DFT results

Q: What does r²SCAN give for TiNbIr2B5 (P-3m1)?
A: The energy of formation is -0.6 eV/atom.

Task: estimate the r²SCAN result for K2Ir3Ge2As (Cmcm, No. 63).
Answer: energy of formation -0.4 eV/atom

Task: estimate the r2SCAN+rVV10 result for Mn6Ti8O25 (Pm-3m, No. 221).
Answer: energy of formation -2.7 eV/atom

Q: What does r²SCAN give for La6Th2Ru13Os3 (R-3m)?
A: The energy of formation is -0.2 eV/atom.

Q: What does HSE06+D3 give for C12As4N12BrF31 (P1, No. 1)?
A: The energy of formation is -1.2 eV/atom.

Q: What does r²SCAN give for Sc9Co4Ga2Ge (P4/mmm, No. 123)?
A: The energy of formation is -0.4 eV/atom.

Task: estimate the r2SCAN+rVV10 result for Sr3Al2N4 (Pnna, No. 52).
Answer: energy of formation -1.3 eV/atom

Task: estimate the r²SCAN result for Sc2Ru3RhAl4 (P3m1, No. 156).
Answer: energy of formation -0.5 eV/atom

Q: What does r2SCANh give for Cu6Cd6Al5GeS18 (Pm, No. 6)?
A: The energy of formation is -0.8 eV/atom.

Q: What does r²SCAN give for GaAlP2 (Pna2_1, No. 33)?
A: The energy of formation is -0.6 eV/atom.

Task: estimate the r2SCAN+D4 result for 3R-tantalum diselenide.
Answer: energy of formation -0.9 eV/atom

Task: estimate the r2SCAN+rVV10 result for CsKC4Bi3Se (Pm, No. 6).
Answer: energy of formation -0.3 eV/atom